Computed values

formula	space group	case	functional	height h above the ideal (unrelaxed) step edge [Å]	lateral position relative to the bulk-terminated step edge (lower-terrace side positive) [Å]	shortest manganese-ruthenium distance [Å]
Ru	P63/mmc	foreign Mn atom on the (0001) crystal face, unreconstructed vicinal (01-19), alternating A/B steps, avg. terrace width 10.5 Å, Mn site: step-attached adatom at close-packed A step (square microfacet), step coverage: 1 Mn/8.1 Å	DFT (PBEsol)	-0.17	2.19	2.46